## InZrCu4 (space group F-43m)
DFT-r2SCAN results
density: 8.729 g/cm³
mean distance to the nearest neighbour: 2.630 Å
lattice constant a: 7.049 Å
mean distance from the In site to its 16 nearest neighbours: 2.955 Å